Computed values

gas-phase reaction Si(OMe)3(OEt) → SiH(OMe)3 + MeCHO by ωB97M-V//PBE0-D3(BJ) (remark: not checked against measurements) => heat of reaction at 298 K (ΔH, negative if exothermic) 184.8 kJ/mol, Gibbs free energy of reaction at 298 K and 1 bar 130 kJ/mol, Gibbs free energy of reaction at 500 K and 1 bar 91 kJ/mol, Gibbs free energy of reaction at 700 K and 1 bar 52 kJ/mol
chain-C6 adsorbed on Si-terminated tetragonal WSi2(112), chain-C6: a chain of bare carbon atoms by rev-vdW-DF2 => nearest surface Si distance from adsorbate C 1.83 Å, nearest surface W distance from adsorbate C 2.23 Å, longest intra-adsorbate C-C bond length 1.48 Å
α-cristobalite SiO2(101) with 4.9 F per nm², etch step (*O)2SiF2 + HF(g) + H2O(g) → (*O)SiF3 + *OH + H2O(g) (HF breaking the Si-O back bond, with H2O as the proton's relay; once the site has reacted with 1 HF), 1.63 nm² cell by RPBE//r2SCAN+rVV10 (remark: r2SCAN+rVV10 missed its lab check on barriers) => activation energy from the adsorbed state 0.97 eV, relative energy of the transition state, with the separated reactants as zero 0.66 eV, reverse activation energy from the adsorbed products 0.69 eV
β-Si3N4 (P63/m), C on Si's site next to O on N's site, charge -2, C1 symmetry, local vibrational mode: the 2nd highest of 2 found about its light atoms, in a phonon gap by HSE06 at r2SCAN's lattice (remark: its lab check passed, but had no case like this; may lie within the host's longitudinal optical band) => ν_harm 764 cm-1
cross-layer V_S–P_S complex in freestanding single-layer 2H-MoS2 by r2SCAN+rVV10 (remark: such values missed their lab check) => (+/0) CTL above the VBM 0.05 eV, (+/0) CTL below the CBM 1.72 eV, (+1/0) charge transition level relative to the vacuum level -6.11 eV, (0/−) CTL above the VBM 0.96 eV, (0/−) CTL below the CBM 0.81 eV, (0/-1) charge transition level relative to the vacuum level -5.20 eV
isolated neutral N–Cd diatomic system, lowest-energy electronic solution found, classical scattering integral over the repulsive part of the pair potential, energy as ECM by scalar-relativistic LDA (remark: not checked against measurements) => transport cross section at 100 eV 2.70 Å², transport cross section at 300 eV 1.58 Å², transport cross section at 1000 eV 0.796 Å², transport cross section at 3000 eV 0.356 Å²
3-hexyne adsorbed on TiN(111), with a full layer of O in the places of the next N, coverage 0.68 per nm², intact by vdW-DF2 (remark: not checked against measurements; an idealized termination; a bond of the surface opens) => E_ads (negative for stable adsorption) -1.15 eV
aqueous cleavage of the Si-Si bond of SiH2(OH)-SiH2PH2 (a cluster model of phosphorus-doped silicon) by HF2⁻, 3 additional explicit water molecules, 1 M etchant, associative mechanism by ωB97M-V/SMD//B3LYP-D4 (remark: this method missed its lab check) => electronic energy of the post-reaction complex with respect to the separated reactants -168.6 kJ/mol
*CH2CCHCH → *CHCHCCH + *H over Rh(111) by r2SCAN+rVV10//rev-vdW-DF2 (remark: not checked against measurements; the slab's lower magnetic state isn't used) => reaction energy E_rxn, non-interacting separate adsorbates -0.08 eV
otherwise bare Si(001)-(2×1) with one C atom immediately beneath the site, reaction Cl* + H* → HCl(g) (recombinative desorption) at the two atoms of one dimer (Si-Cl and Si-H), 2.36 nm² surface cell by RPBE//r2SCAN+rVV10 (remark: r2SCAN+rVV10 missed its lab check on barriers; no saddle was found) => forward activation energy 2.47 eV
a-InGaZnO (In:Ga:Zn = 4:1:1), O atom (bonded to 1 Ga and 3 Zn; 2.95 Å from the defect) at an O vacancy (charge 0; the missing O was bonded to 1 In, 1 Ga and 2 Zn; nearest metals Ga at 1.6 Å, In at 1.7 Å, Zn at 2.4 Å, Zn at 2.5 Å and Zn at 3.5 Å) by DFT-r2SCAN (remark: not checked against measurements; a learned potential made the glass; with the core hole its sign may differ) => O 1s XPS binding energy shift (initial-state approximation) referenced to the mean of all O sites in the defect-free film 0.16 eV, ΔEB(O 1s, initial state) with respect to the same site in the defect-free cell -0.12 eV
6.25 cat.% Sr-doped tetragonal (P42/nmc) HfO2 with charge-compensating vacancies on 3.12% of the oxygen sites and the dopants filling consecutive cation planes perpendicular to the c axis of the polar phase, Hf30Sr2O62 cell at its equilibrium lattice parameters by DFT-HSE06 (remark: not checked against measurements; the tetragonal cell is distorted, and is tetragonal only on average) => calculated band gap Eg (counting any defect levels) 5.8 eV
gas-phase reaction IrCl(CO)2 + SiH4 → IrH(CO)2 + SiH3Cl by CCSD(T)//PBE0-D3(BJ) (remark: not checked against measurements) => heat of reaction at 298 K (ΔH, negative if exothermic) 30.2 kJ/mol
an interstitial O2 molecule in amorphous In-Ga-Zn oxide (In:Ga:Zn = 1:1:2), mean over sites beside voids, Fermi level at the conduction band minimum, against O2 gas by HISS (remark: a learned potential made the glass; not checked against measurements, and a related check on crystals missed; without dispersion) => E_form, charge state 0 0.89 eV, E_form, charge state -1 -0.11 eV, E_form, charge state -2 -1.04 eV
bare α-Al2O3(0001), C atom (bonded to 3 H and Si; C-Si 1.86 Å) of intact adsorbed SiMe3(OMe), coverage 0.73 per nm² by HSE06 ΔSCF on r2SCAN+rVV10 geometries (remark: not checked against measurements; at best metastable, as a reacted form is lower) => core-level C 1s binding-energy shift (relative to C bonded to 3 H and Si in gaseous SiMe3(OMe)) 0.37 eV
clean NiSi(010) (Pnma setting, b the shortest axis), Cl atom (in Cl3MoO; bonded to Mo, and to Ni of the surface; one of 2 alike) of reacted MoOCl4 (split into Cl3MoO (on Ni and Si) and Cl (on Si)), areal coverage of 0.89 per square nanometer by RPBE ΔSCF on r2SCAN+rVV10 geometries (remark: not checked against measurements; the thin slab distorts; the surface is metastable, as it has a lower form; other products may be lower) => ΔEB(Cl 2p3/2) relative to Mo-bonded Cl in MoOCl4 gas with the surface's pre-adsorption work function added -3.00 eV
cyclo[C(CHC)CHCCHCHCH]* + O* → cyclo[C(CHC)CCCHCHCH]* + OH* on Ru(10-11) by r2SCAN+rVV10//rev-vdW-DF2 (remark: not checked against measurements) => reaction energy E_rxn, non-interacting separate adsorbates 0.35 eV
fragmentation pathway [RhH(CO)2]⁺ → Rh(CO)2 + [H]⁺ (gas phase) by ωB97M-V//ωB97X-D3(BJ) (remark: not checked against measurements) => fragmentation energy at 0 K 8.51 eV
cubic gallium antimonide (No. 216), undissociated screw dislocation, Burgers vector 1/2⟨110⟩, line along ⟨110⟩, core structure: glide set, reconstructed with a double period, dipole array with cores 21 Å apart by DFT-r2SCAN (remark: not checked against measurements) => minimum Ga-Sb bond length in the core 2.60 Å, largest Ga–Sb bond distance in the core region 2.82 Å, Sb-Sb bond length at the dislocation core 3.01 Å, Ga-Ga bond length at the dislocation core 2.60 Å
isolated neutral Xe–Au diatomic system, zero of energy at infinitely separated atoms, lowest electronic state obtained by scalar-relativistic LDA (remark: not checked against measurements) => interaction energy at a separation of 1.5 Å 39.05 eV, interaction energy at a separation of 1.6 Å 25.29 eV, interaction energy at a separation of 1.8 Å 10.20 eV, interaction energy at a separation of 2 Å 3.664 eV, interaction energy at a separation of 2.2 Å 0.955 eV, interaction energy at a separation of 2.4 Å -0.075 eV
gas-phase dissociation InMe2(nBu) → InMe(nBu) + CH3 by B2GP-PLYP-D3(BJ)//ωB97X-D3(BJ) (remark: not checked against measurements) => BDE at 0 K 2.65 eV
V_O in a-In-Zn-O (In:Zn = 1:3), 153-atom supercell, sample 7 by DD-PBE0 + transition-state theory with r2SCAN prefactors (remark: a learned potential made the glass; not checked against measurements; corrected for the glass's own relaxation) => log10(D [cm²/s]) (q = +2, T = 100 °C) -18.5, log10(D [cm²/s]) (q = +2, T = 200 °C) -15.0, log10(D [cm²/s]) (q = +2, T = 300 °C) -12.7, log10(D [cm²/s]) (q = +2, T = 400 °C) -11.2
noncentrosymmetric orthorhombic Pca2₁ polymorph of HfO2, (111) film, biaxial strain ε = 0%, uniform switching, spacer layer becoming polar and polar layer becoming spacer by DFT-r2SCAN (remark: not checked against measurements; another path to the same state is lower) => energy barrier for polarization reversal 68.4 meV per formula unit
tetragonal P42/nmc ZrO2 with Al substituting 12.5% of the cation sites and charge-compensating vacancies on 3.12% of the O sites, stress-free, Zr28Al4O62 SQS supercell, one configuration by DFT-PBEsol (remark: not checked against measurements; the tetragonal cell is distorted, and is tetragonal only on average) => shortest pseudocubic lattice parameter 5.039 Å, intermediate axis length of the pseudocubic unit cell 5.069 Å, longest pseudocubic axis 5.141 Å
Mo(110)-(2×1)-O (θ = 1/2, 3-fold hollow sites), surface Mo atom (bonded to O and 10 Mo, and to O of the adsorbate; 1.0 Å below the adsorbate-free surface's top heavy atom) beside intact adsorbed CO2, areal coverage of 0.89 per square nanometer by r2SCAN+rVV10 => d(Mo–O) 2.04 Å, length of the shortest molybdenum–molybdenum bond 2.62 Å, longest Mo-Mo bond distance 3.23 Å, r(Mo_surf–O_ads) 2.16 Å
Cu(dmap)2 adsorbed on Al-terminated θ-CuAl2(001) precovered with 3.8 CH3 per nm², 1.83 nm² cell, dmap: 1-dimethylamino-2-propoxide by optB88-vdW//rev-vdW-DF2 (remark: the same calculation in rev-vdW-DF2 missed its lab check on clean surfaces; the surface itself rearranges; the layer rearranges into a higher form than its reference, and a lower one may exist; the search may have missed a lower arrangement of the layer) => adsorption energy (negative values indicate binding) -4.85 eV
substitutional La atom occupying the Hf site at the (011) wall between head-to-tail 90° domains in polar orthorhombic Hf0.5Zr0.5O2 (Pca21), a twin that exchanges b and c, by the operation (a,c,b), cations ordered in planes that alternate along a, charge -1, defect at (0, 0, 0) of the non-polar parent's cell, one defect per 75 Å² of wall by r2SCAN on r2SCAN+rVV10 geometries (remark: not checked against measurements; the periodic cell distorts the wall's potential step; the wall slides freely from some places; uncorrected for its images' field, which can attract the wall) => binding energy of the defect to the domain wall, positive for attraction 0.168 eV
amorphous InGaO_x (In/Ga = 1/2), O atom (neighbours Ga at 1.84 Å (which has 4 O), Ga at 1.93 Å (4 O), Ga at 1.95 Å (4 O); 2.48 Å from the defect) at an O vacancy (charge +1; the missing O was bonded to 1 In and 2 Ga; nearest metals In at 1.9 Å, Ga at 1.9 Å, Ga at 2.3 Å, Ga at 3.1 Å and Ga at 3.7 Å) by DFT-r2SCAN (remark: a learned potential made the glass; this form is never the stable one in HSE06) => l = 0 component of the spin population in the atom's PAW augmentation sphere 0.009 electrons, np↑ − np↓ within the atomic PAW sphere 0.042 electrons
splitting of Al(CH3)3Cl* into co-products Al(CH3)2Cl* and CH3* on the (111) face of copper by RPBE//rev-vdW-DF2 => activation energy from the adsorbed reactant 0.21 eV
the gas-phase ion-pair formation e⁻ + AlH(NEt2) → AlH⁻ + NEt2⁺ (rearranged) + e⁻ by CCSD(T)//ωB97X-D3(BJ) (remark: not checked against measurements) => reaction threshold energy from thermochemistry at 0 K 7.36 eV
LiRhAl2 (Fm-3m), r2SCAN structure by LAK + Boltzmann transport with a constant mean free path (remark: not checked against measurements) => transverse ordinary magnetoresistance Δρ/ρ0 (three-axis mean, B × mean free path = 100 T·nm) 0.37 %, transverse ordinary magnetoresistance Δρ/ρ0 (three-axis mean, B × mean free path = 1000 T·nm) 15 %, longitudinal Lorentz-force magnetoresistance Δρ/ρ0 (three-axis mean, B × mean free path = 100 T nm) 0.23 %, longitudinal Lorentz-force magnetoresistance Δρ/ρ0 (three-axis mean, B × mean free path = 1000 T nm) 9.6 %
amorphous InGaZnO4 of low density (5.24 g/cm³), In atom (bonded to 4 O; to 5 O without the defect; 3.16 Å from the defect) at an O vacancy (charge +2; the missing O was bonded to 3 In and 1 Zn; nearest metals In at 2.4 Å, In at 2.6 Å, Zn at 2.8 Å, In at 3.2 Å and Zn at 3.3 Å) by DFT-r2SCAN (remark: not checked against measurements; a learned potential made the glass; includes a lasting rearrangement of the glass; without the cell's charged background, about 0.2 eV higher per unit of positive charge; with the core hole its sign may differ) => In 1s XPS binding energy shift (initial-state approximation) referenced to the mean of all In sites in the defect-free film 0.36 eV, ΔEB(In 1s, initial state) with respect to the same site in the defect-free cell 0.34 eV